| formula | space group | functional | ΔH$_{mix}$ relative to In$_{2}$GeSiO$_{7}$ (Cm) and In$_{2}$SnSiO$_{7}$ (Cm) [meV atom⁻¹] |
|---|---|---|---|
| In4SnGeSi2O14 | Cm | PBEsol | 7.793 |